- 9R-RuBaO$_{3}$, -3.6% uniaxial strain along [11-20], other dimensions held: r²SCAN lowest optical phonon at the zone centre (negative if imaginary) 73.06 cm⁻¹
- Cd$_{5}$Ba (space group P6/mmm): GGA-PBEsol lowest optical phonon at the zone centre (negative if imaginary) 43.94 cm⁻¹, resistivity from phonons at 300 K (in the basal plane) 27.46 μΩ cm, resistivity from phonons at 300 K (along c) 17.13 μΩ cm, electron-phonon coupling constant λ 0.517, electrons' mean free path at 300 K 7.372 nm
- Mg4TeS3 (space group P-43m): r²SCAN formation energy -1.46 eV per atom
- GaMo$_{4}$Ge (space group P4/mmm): r²SCAN density of states within about 0.2 eV of the Fermi level 0.672 states/eV per atom, Drude plasma energy (mean over directions) 5.058 eV, Drude plasma energy (in the basal plane) 4.970 eV, Drude plasma energy (along c) 5.230 eV, resistivity times mean free path, ρλ (mean over directions) 10.03 10⁻¹⁶ Ω m², resistivity times mean free path, ρλ (in the basal plane) 9.887 10⁻¹⁶ Ω m²